1. bare W(100) surface, one impact of a neutral 15 eV He atom, normal incidence, impact parameters 1.81 and 1.89 Å to two top-layer W atoms, slab at 0 K, depth measured from the topmost host atom, positive inward: r2SCAN molecular dynamics (remark: one trajectory, not a mean) projectile kinetic energy Ek at time 301.3 fs 0.22 eV